DFT results

Within DFT-r2SCAN, V2Ti2C3(0 0 1) [No. 12] (V termination above C) is found to have an out-of-plane displacement of outer vanadium atoms (positive away from the slab centre) of -0.12 angstrom.

Cd2OS(3 0 -1) [No. 8] (Cd termination above CdO2S2, from the bulk band edges) was studied in DFT-r2SCAN, where its E_vac − E_CBM equals 5.31 eV.

The (10-11) surface of C14 Laves phase TiFe2 [P63/mmc] (ending in half a plane of Fe over TiFe) was studied in DFT-r2SCAN, where its surface energy γ equals 2.71 J/m^2.

Cu9O20P4H2(0 0 1) [No. 2] (O (out of CuO) termination above CuO, P (out of OP), half a layer of O, half a layer of O, O (out of OP), H, Cu, Cu (out of CuO) and O) was studied in DFT-r2SCAN, where its calculated electronic band gap of the surface equals 0.82 eV.

Within DFT-r2SCAN, PtY2Si3(10-10) [No. 191] (half a layer of Y termination above 2 Si) is found to have an isotropic part of the surface stress tensor (positive for tension) of 0.9 N/m.

The oxygen vacancy (V(O)) in cation-ordered rock-salt trilithium niobate (Wyckoff position 24g (0.12, 0.12, 0.64)) was studied in DFT-HSE06 (remark: further charges may be stable), where its photoluminescence linewidth at room temperature for recombination of a valence-band hole with the defect in charge state +1 equals 0.74 eV.

Migration of the hydrogen interstitial in bulk 2H-tungsten(IV) sulfide (charge state +1) was studied in DFT-r2SCAN (remark: this method missed its lab check), where its migration energy within the (0 0 1) plane equals 0.28 eV.

A random alloy of Ti0.5Zn0.5NiSb [F-43m] was studied in DFT-r2SCAN, where its ⟨d_NN(Ti–Ni)⟩ equals 2.53 angstrom and its ⟨d_NN(Zn–Ni)⟩ equals 2.59 angstrom.